## O6RbSbTe in P312
r²SCAN results
net spin moment: 0.00 μB per atom

## ClGaGd in P-3m1
r²SCAN+rVV10 results
net spin moment: 0.00 μB per atom